Simulation summary

CoAuAgSn$_2$ [No. 156], neutral Co vacancy defect, 30-atom simulation cell, with respect to the elemental phases
functional: MACE-MPA-0 (machine-learned potential)
E$_f$: -0.95 eV

Zn$_3$GeTe$_2$F$_6$ [No. 5]
functional: vdW-DF3-opt2
formation energy: -1.74 eV/atom

Ti$_2$WSi$_2$ [No. 127]
functional: PET-MAD-S 1.6 (machine-learned potential)
formation energy: -0.70 eV/atom

ordered Ge$_{0.5}$Si$_{2.5}$C(11$\bar{2}$0) surface [No. 156], 8.4 Å slab
functional: HSE06 hybrid DFT
remark: doubtful: this k-mesh is coarse for a metal
E$_{vac}$ − E$_{VBM}$: 4.79 eV

ordered Mg$_{0.125}$Zn$_{0.875}$S$_{0.625}$Se$_{0.375}$ [No. 8], S-site As (site 3 of 5), 1 of 10 replaced
functional: r2SCAN meta-GGA
a: 26.65 angstrom
lattice parameter b: 3.923 angstrom
c-axis lattice parameter: 6.730 angstrom
mean dopant-site bond length (CN = 4): 2.412 angstrom
volume change per atom: 0.811 %

MoRh$_3$Al$_2$ [No. 123], Rh-site Fe (13-fold site), 1 of 12 replaced
functional: GGA-PBEsol
density of states N(E) averaged over approximately E$_F$ ± 0.4 eV: 0.381 states/eV per atom

Ta$_2$O$_5$ [No. 65], Ta-site Pd, doped with 8.33% palladium
functional: HSE06 hybrid DFT
theoretical occupied-unoccupied gap: 0.211 eV
total spin moment per cell: 1 Bohr magnetons
highest spin magnetic moment among all atomic sites: 0.361 Bohr magnetons

LaRuGe [No. 129]
functional: r2SCAN meta-GGA
density of states N(E) averaged over approximately E$_F$ ± 0.4 eV: 0.673 states/eV per atom